First-principles data

formula & system & method & remark & segregation energy E$_{seg}$ (zero: solute substituting in bulk IrAl, negative: bound) [eV] \\
\hline
Cl substituting for Al at the Σ3 (112)[1-10] symmetric tilt grain boundary in CsCl-type IrAl & substituting on the most compressed Al site, one solute atom per 0.88 nm² & r2SCAN & not checked against measurements & -0.23 \\
Cl substituting for Ir at the metastable form of the coincidence interface of IrAl(110) with O-terminated α-quartz SiO2(0001) & substituting on the most open Ir site, one solute atom per 1.27 nm², matched at 10:6 surface cells, rotated by 0°, SiO2 strained by 1.4% and -0.6% & r2SCAN & not checked against measurements; an idealized interface, with no sites tried inside the SiO2; the partner has distorted; the clean interface may be only metastable; the host has moments that may be an artifact; the solute relaxes over 1 Å off that site & -5.96 \\